Compound, Symmetry, Method, Result
Mg3La2Pd2, C2/m, MACE-MPA-0 (machine-learned potential), shear modulus (Hill average) 21.59 GPa; Young's modulus (Hill average) 57.11 GPa; Poisson's ratio (Hill average) 0.322; longitudinal speed of sound in a polycrystal 3.859 km/s; transverse speed of sound in a polycrystal 1.976 km/s; elastic Debye temperature 227.9 K
TaVFe, P4/nbm, MACE-MPA-0 (machine-learned potential), shear modulus (Hill average) 57.20 GPa; Young's modulus (Hill average) 153.9 GPa; elastic constant C11 263.9 GPa; elastic constant C12 141.5 GPa; elastic constant C13 110.6 GPa; elastic constant C33 241.2 GPa